Cu in Fm-3m, Ti on Cu's site, 108-site supercell | r2SCAN | local magnetic moment on Ti 0.00 μB